Calculated properties

PBE+D3(BJ) predicts that VSnS₄ (space group #10) (+3% biaxial strain in (100), no Poisson relaxation) has a magnetization M of 0.1 μB/atom.
vdW-DF-C09 gives SbVSe₄ (space group #194) a magnetization M of 0.2 μB/atom.
LDA gives Sr₃Ru₂O₇ (space group #139) ((100) in-plane biaxial strain of -2.25%) a magnetization M of 0.2 μB/atom.
LAK predicts that EuSiCO (space group P3m1) has a magnetization M of 1.5 μB/atom.